According to RPBE-D3//r²SCAN+rVV10, SiMe3(NMe2) adsorbed on bare GaAs(110) (non-dissociative adsorption, θ = 0.74 nm⁻²) (remark: the same calculation in r2SCAN+rVV10 missed its lab check) has an adsorption energy (negative if bound) of -0.76 eV.
At the r²SCAN+rVV10//rev-vdW-DF2 level, atomic Br adsorbed on Si-terminated C54-TiSi2(111) precovered with 8.8 Br per nm² (slab cell with a surface area of 1.36 nm²) (remark: the same calculation in rev-vdW-DF2 missed its lab check on clean surfaces; the surface itself rearranges; the layer has a lower arrangement that the search missed; the search may have missed a lower arrangement of the layer; may include a further rebuilding of the surface; the layer is metastable) shows an adsorption energy E_ads (negative = bound) of -2.65 eV and a ΔE_ads relative to the clean surface (positive = weaker adsorption) of 0.25 eV.
At the optB88-vdW//rev-vdW-DF2 level, bromine adatom on the aluminum-terminated Al3Ta(110) surface (remark: the same calculation in rev-vdW-DF2 missed its lab check) shows an adsorption energy E_ads (negative = bound) of -3.43 eV and a formation energy (reference species: HBr(g), H2(g)) of -1.80 eV.
At the rev-vdW-DF2//r²SCAN+rVV10 level, WF6 on an initially clean, non-crystalline InGaZnO4 surface (non-dissociative adsorption, θ = 0.86 nm⁻²) (remark: not checked against measurements; partly dissociated, with a bond stretched by over 18%; one small patch, and a learned potential made the glass; a bond of the surface opens) shows an adsorption energy (negative if bound) of -1.88 eV.
At the rev-vdW-DF2 level, GaEt3 adsorbed on bare TiN(111), ending in Ti (coverage 1.08 per nm², intact) (remark: the same calculation in r2SCAN+rVV10 missed its lab check; at best metastable, as a reacted form is lower in r2SCAN+rVV10) shows an adsorption energy (negative if bound) of -2.44 eV.
At the vdW-DF2 level, NMe3 adsorbed on W(110), with half a layer of O in threefold hollows (2×1) (non-dissociative adsorption, θ = 0.88 nm⁻²) (remark: not checked against measurements) shows an adsorption energy (negative if bound) of -0.74 eV.
At the ωB97M-V//r²SCAN+rVV10 level, atomic F adsorbed on α-cristobalite SiO2(101) with 4.9 single silanols per nm² (adsorbate surface density 0.61 × 10¹⁸ m⁻²) (remark: the same calculation in r2SCAN+rVV10 missed its lab check; at best metastable, as a reacted form is lower in r2SCAN+rVV10; a bond of the surface opens) shows an adsorption energy (negative if bound) of -0.89 eV and an E(adsorbate/surface) − E(surface) − ½E(F2) of -0.07 eV.
At the HSE06-D3//r²SCAN+rVV10 level, TiCl4 on AlN(10-10) with every top Al capped by one NH2 and every top N capped by one H (non-dissociative adsorption, θ = 1.08 nm⁻²) (remark: not checked against measurements) shows an adsorption energy (negative if bound) of -1.95 eV.
At the r²SCAN+rVV10 level, XeF2 on Ru(0001)-(1×1)-H with H in fcc hollow sites (non-dissociative adsorption, θ = 0.99 nm⁻²) (remark: not checked against measurements; at best metastable, as a reacted form is lower in r2SCAN+rVV10) shows an adsorption energy (negative if bound) of -0.31 eV.
According to vdW-DF2, adsorbed NH on bare Mo(110) (non-dissociative adsorption, θ = 0.89 nm⁻²) (remark: the same calculation in r2SCAN+rVV10 missed its lab check) has an adsorption energy (negative if bound) of -5.40 eV.
According to rev-vdW-DF2//r²SCAN+rVV10, the HCl/α-Al2O3(1-102) adsorption system, bare surface (non-dissociative adsorption, θ = 0.82 nm⁻²) (remark: not checked against measurements; at best metastable, as a reacted form is lower in r2SCAN+rVV10) has an adsorption energy (negative if bound) of -0.48 eV.
At the RPBE-D3//r²SCAN+rVV10 level, SiMe3(OH) adsorbed on Si(100)-(2×1), with one H on each dimer atom (non-dissociative adsorption, θ = 0.85 nm⁻²) (remark: not checked against measurements) shows an adsorption energy (negative if bound) of -0.35 eV.
At the ωB97M-V//r²SCAN+rVV10 level, BF3/fluorinated m-HfO2(-111) (18.3 F nm⁻²) (non-dissociative adsorption, θ = 0.76 nm⁻²) (remark: not checked against measurements; the surface is metastable, as it has a lower form; a bond of the surface opens) shows an adsorption energy (negative if bound) of -0.63 eV.
According to r²SCAN+rVV10, TiCl4 adsorbed on GaN(0001), with three F for every four top Ga atoms (coverage 0.95 per nm², intact) (remark: not checked against measurements; partly dissociated, with a bond stretched by over 18%; the slab has an unscreened polarization field; a bond of the surface opens) has an adsorption energy (negative if bound) of -2.43 eV.
According to HSE06-D3//r²SCAN+rVV10, acetone adsorbed on bare anatase TiO2(101) (non-dissociative adsorption, θ = 0.86 nm⁻²) has an adsorption energy (negative if bound) of -1.15 eV.
According to RPBE//rev-vdW-DF2, SiH3Cl(ads) on Ir(111) (remark: the same calculation in rev-vdW-DF2 missed its lab check; some starts fell apart, so it may be short-lived) has an adsorption energy E_ads (negative = bound) of 0.32 eV and a formation energy referenced to gas-phase SiH4, HCl and H2 of -0.36 eV.
According to rev-vdW-DF2, Cu(acac)2 adsorbed on Cu(111) (acac: acetylacetonate) (remark: this method missed its lab check) has an adsorption energy E_ads (negative = bound) of -1.55 eV and an energy of formation from Cu(s), CH4(g), H2O(g) and H2(g) of 10.32 eV.
At the rev-vdW-DF2//r²SCAN+rVV10 level, Mo(CO)6 adsorbed on an amorphous Si2N2O surface terminated with 1.7 NH2, 3.4 OH and 3.4 NH groups per nm² (non-dissociative adsorption, θ = 0.85 nm⁻²) (remark: not checked against measurements; one small patch, and a learned potential made the glass; the surface is metastable, as it has a lower form) shows an adsorption energy (negative if bound) of -0.49 eV.
According to RPBE-D3//r²SCAN+rVV10, SiHCl3 adsorbed on amorphous Si3N4 with 4.3 NH2 and 4.3 NH per nm² (coverage 0.86 per nm², intact) (remark: not checked against measurements; one small patch, and a learned potential made the glass; the surface is metastable, as it has a lower form) has an adsorption energy (negative if bound) of -0.73 eV.
At the r²SCAN+rVV10 level, MgCp2 adsorbed on Ge(100)-(2×1), with one Cl on each dimer atom (non-dissociative adsorption, θ = 0.78 nm⁻²) (remark: not checked against measurements; at best metastable, as a reacted form is lower in r2SCAN+rVV10) shows an adsorption energy (negative if bound) of -0.51 eV.
According to HSE06-D3//r²SCAN+rVV10, hexafluorobutadiene adsorbed on a free monolayer of h-BN (non-dissociative adsorption, θ = 0.74 nm⁻²) (remark: not checked against measurements) has an adsorption energy (negative if bound) of -0.35 eV.
According to r²SCAN+rVV10, octafluorocyclobutane adsorbed on 4H-SiC(0001), with one OH on each top Si atom (non-dissociative adsorption, θ = 1.02 nm⁻²) (remark: not checked against measurements; an idealized termination) has an adsorption energy (negative if bound) of -0.39 eV.
At the RPBE//rev-vdW-DF2 level, SiI2 adsorbed on Si-terminated t-WSi2(112) (remark: the same calculation in rev-vdW-DF2 missed its lab check; a pose with a barely broken bond is lower; some starts fell apart, so it may be short-lived) shows an adsorption energy E_ads (negative = bound) of -1.52 eV and a formation energy referenced to gas-phase HI, SiH4 and H2 of -1.55 eV.
According to optB88-vdW//rev-vdW-DF2, I adatom on Al/Sc-terminated Al3Sc(111) (remark: the same calculation in rev-vdW-DF2 missed its lab check) has an adsorption energy E_ads (negative = bound) of -3.06 eV and a formation energy (reference species: HI(g), H2(g)) of -1.98 eV.